DFT results

aluminum antimonide AlSb (space group I-4m2), (100) slab, t<sub>film</sub> = 13.7 Å / LDA / vacuum work function 4.34 eV [experimental value: AlSb (zincblende, F-43m): work function = 4.86 eV]
Au-Cu-In compound AuCuIn (space group Cmcm), (001) slab, t<sub>film</sub> = 11.3 Å / PBE / vacuum work function 4.53 eV